amorphous InGaZnO<sub>4</sub> cooled from the melt at 270 K/ps, Zn atom (neighbours O at 1.87, 1.90 and 1.93 Å; nearest metal In at 2.99 Å; 1.94 Å from the defect) at an O vacancy (charge +2; the missing O was bonded to 1 In and 3 Zn; nearest metals Zn at 1.9 Å, Zn at 2.1 Å, In at 2.6 Å, Zn at 2.9 Å and Ga at 3.3 Å) | LAK on r2SCAN geometries (remark: such values missed their lab check; a learned potential made the glass; includes a lasting rearrangement of the glass) | C_Q(⁶⁷Zn): 50.1 MHz | asymmetry η<sub>Q</sub> of the quadrupole coupling tensor: 0.24